Simulation summary

At the DFT (r2SCAN) level, La<sub>2</sub>SiO<sub>4</sub>Te (Pbcm, no. 57) (600 K) shows a lattice thermal conductivity (a) of 1.5 W/(m K), a lattice thermal conductivity (b) of 1.6 W/(m K) and a lattice thermal conductivity (c) of 1.2 W/(m K).
At the r2SCAN and r2SCAN+rVV10 level, BaAg<sub>2</sub>S<sub>2</sub> (I4<sub>1</sub>/amd, no. 141) shows an electronic permittivity of 5.51, an ionic permittivity of 6.70, a refractive index of 2.35, a birefringence of 0.031, a reflectance below the gap of 0.162 and an electronic polarisability of 18.7 Å³ per formula unit.
At the DFT (r2SCAN) level, olivine-type calcium thiosilicate shows a Frohlich binding (hole) of 134 meV and a Frohlich binding (electron) of 104 meV.
At the DFT (r2SCAN) level, Ba<sub>2</sub>Sr(BO<sub>3</sub>)<sub>2</sub> (C2/m, no. 12) shows a rms displacement at 298 K (B, a) of 0.080 Å, a rms displacement at 298 K (B, b) of 0.084 Å, a rms displacement at 298 K (B, c) of 0.091 Å, a rms displacement at 298 K (O, a) of 0.096 Å, a rms displacement at 298 K (O, b) of 0.096 Å and a rms displacement at 298 K (O, c) of 0.129 Å.
At the DFT (r2SCAN) level, orthorhombic ruthenium sesquisilicide (remark: without LO-TO splitting) shows a highest zone-center phonon frequency of 513 cm⁻¹.
At the DFT (r2SCAN) level, actinium(III) oxide (Ac<sub>2</sub>O<sub>3</sub>) (P-3m1, no. 164) shows a highest polar longitudinal frequency of 520 cm-1.
According to HSE06 + spin-orbit coupling, holes in Sr2ZnMoO6 (I4/m) has a Seebeck coefficient at 900 K (doping 1e+18 per cm³) of 856 μV/K, a Seebeck coefficient at 900 K (doping 1e+19 per cm³) of 658 μV/K, a Seebeck coefficient at 900 K (doping 1e+20 per cm³) of 460 μV/K and a Seebeck coefficient at 900 K (doping 1e+21 per cm³) of 264 μV/K.
According to hybrid DFT (HSE06), Fe3O2F2 (Pmma) has an electronic permittivity of 3.47, a refractive index of 1.86, a birefringence of 0.108, a reflectance below the gap of 0.091 and an electronic polarisability of 9.05 Å³ per formula unit.
At the r2SCAN+rVV10 level, magnesium indium telluride (MgIn<sub>2</sub>Te<sub>4</sub>) (I-4, no. 82) (300 K) shows a frequency below which heat is carried in 100 nm grains (50%) of 32 cm-1 and a frequency below which heat is carried in 100 nm grains (90%) of 60 cm-1.
At the HSE06 + spin-orbit coupling level, n-type carriers in chalcopyrite zinc tin phosphide (I-42d, no. 122) shows a Seebeck coefficient at 600 K (doping 1e+18 per cm³) of -408 μV/K, a Seebeck coefficient at 600 K (doping 1e+19 per cm³) of -260 μV/K, a Seebeck coefficient at 600 K (doping 1e+20 per cm³) of -194 μV/K and a Seebeck coefficient at 600 K (doping 1e+21 per cm³) of -99 μV/K.
According to HSE06 + spin-orbit coupling, holes in BaMo3O10 (P21/c) (remark: The holes are so heavy that they may hop rather than move in bands, which the calculation assumes) has a Seebeck coefficient at 300 K (doping 1e+18 per cm³) of 776 μV/K, a Seebeck coefficient at 300 K (doping 1e+19 per cm³) of 578 μV/K, a Seebeck coefficient at 300 K (doping 1e+20 per cm³) of 379 μV/K and a Seebeck coefficient at 300 K (doping 1e+21 per cm³) of 181 μV/K.
According to DFT (r2SCAN), Zn<sub>2</sub>Sc<sub>2</sub>O<sub>5</sub> (R3m, no. 160) (300 K) has a lattice thermal conductivity (a) of 12 W/(m K), a lattice thermal conductivity (b) of 12 W/(m K) and a lattice thermal conductivity (c) of 8.1 W/(m K).
At the DFT (r2SCAN) level, BaTaS3 (P63/mmc) shows a theoretical band gap with spin-orbit coupling of 0.00 eV.
At the DFT (r2SCAN) level, Sr<sub>5</sub>Cr<sub>2</sub>N<sub>6</sub> (C2/c, no. 15) (300 K) shows a frequency below which heat is carried (50%) of 60 cm-1 and a frequency below which heat is carried (90%) of 187 cm-1.
At the DFT (r2SCAN) level, Al2CO (Pna21) shows a formation energy of -1.43 eV per atom.
At the DFT (r2SCAN) level, Sr2YOsO6 (P21/c) (at 600 K) shows a lattice thermal conductivity of 1.9 W/(m K), an isotopically pure lattice thermal conductivity of 1.9 W/(m K), a lattice thermal conductivity in 100 nm grains of 1.7 W/(m K), a lattice thermal diffusivity of 0.68 mm²/s, an isochoric heat capacity of 2.83 MJ/(m³ K) and a heat capacity weighted anharmonic linewidth percent of frequency of 5.5.